Calculated properties

monoclinic Ca2SnVO6 (P2_1/c, No. 14) by r²SCAN+U → stiffness coefficient c44 103 GPa, stiffness coefficient c55 86.4 GPa, stiffness coefficient c66 98.6 GPa, stiffness coefficient c15 -3.8 GPa, stiffness coefficient c25 4.2 GPa, stiffness coefficient c35 -5.2 GPa
orthorhombic V2FeRh3 (Cmmm, No. 65) by r2SCAN → average V Bader charge 1.15 e, average Fe Bader charge 0.36 e, average Rh Bader charge -0.88 e
monoclinic ordered TiBr1.5Cl1.5 (Pm, No. 6) by r²SCAN+U+rVV10 → mean Ti spin magnetic moment including the spin polarization it induces 1 Bohr magnetons
rhombohedral Cs2Rb2BeAs2 (R-3m, No. 166) by r²SCAN+rVV10 → absolute value of the nuclear quadrupole coupling constant of rubidium 18.5 MHz, position of the highest-frequency peak in the rubidium NQR spectrum 9.23 MHz, Vzz(Be) -1.14 ×10²¹ V/m², quadrupole asymmetry parameter for beryllium 0.00, absolute value of the nuclear quadrupole coupling constant of beryllium 1.46 MHz, position of the highest-frequency peak in the beryllium NQR spectrum 0.730 MHz